Formula  System  Functional  Remark  Segregation energy of Dy from the film's middle, negative if favorable [eV per Dy]
slab model of the orthorhombic Pca21 Hf₀.₅Zr₀.₅O₂ (001) surface (free-standing, 6 cation layers)  polar along c, Hf and Zr alternating plane by plane, 1×2 supercell, 2 OH⁻ added to the positive end and 2 H⁺ added to the negative end of the polarization, 2 Dy replacing Hf and 1 missing O per 53 Å² cell, dopants placed in the outermost cation layer at the positive end  PBEsol on r2SCAN+rVV10 geometries  the same calculation in r2SCAN+rVV10 missed its lab check; includes a lasting rearrangement of the host; includes the doped film's leaving its phase with the dopants in the middle; includes a move of the O vacancy to the surface with the dopants in the middle  0.147